We ran r²SCAN on ZnCu$_{2}$MgSr$_{2}$ [Ibam] and found that its plasma frequency is 4.19 eV, its rms Fermi velocity is 5.60 ×10⁵ m/s, its resistivity times mean free path is 17.3 ×10⁻¹⁶ Ω m², its lowest plasma frequency is 2.69 eV, its highest plasma frequency is 5.09 eV and its resistivity times mean free path along best axis is 12.1 ×10⁻¹⁶ Ω m².
We ran r²SCAN+U on Fe$_{4}$CoZnO$_{8}$ [R3m] and found that its other spins edge below the valence band top is 0.54 eV and its other spins edge above the conduction band bottom is 0.37 eV.
We ran r²SCAN + SOC on FeMo$_{3}$B$_{3}$ [Cmcm] and found that its orbital moments (spins along a, Fe) is 0.057 μB and its orbital moments (spins along b, Fe) is 0.041 μB.
We ran r²SCAN on Au$_{7}$PdSr$_{2}$ [P$\bar{4}$m2] and found that its resistivity times mean free path along worst axis is 27.7 ×10⁻¹⁶ Ω m².
When ordered HgBr$_{0.5}$Cl$_{0.5}$ [I4mm] is calculated with r²SCAN+rVV10, the electron mass (in the ab plane) is 0.94 m_e and the electron mass (along c) is 0.22 m_e.
We ran r²SCAN+U on WBiO$_{4}$ [Cmcm] and found that its electrons per atom (filled shells, Bi 6s) is 1.8, its band centre from the Fermi level (filled shells, Bi 6s) is -10.80 eV, its electrons per atom (filled shells, Bi 6p) is 1.3, its band centre from the Fermi level (filled shells, Bi 6p) is -6.13 eV, its electrons per atom (filled shells, W 5d) is 3.3 and its band centre from the Fermi level (filled shells, W 5d) is -6.01 eV.
We ran r²SCAN on Sr2RhAu [Amm2] and found that its unscreened plasma energy of free electrons is 1.70 eV, its least unscreened plasma energy over polarisations is 1.39 eV, its lowest plasmon is 5.78 eV, its sunlight absorbed by an opaque piece is 49 %, its daylight through a 10 nm film is 33 % and its width of hyperbolic range is 0.00 eV.
We ran HSE06 on C$_{14}$H$_{16}$N$_{4}$S$_{2}$Si [P$\bar{1}$] and found that its theoretical least direct gap is 3.48 eV and its theoretical band gap with spin-orbit coupling is 3.38 eV.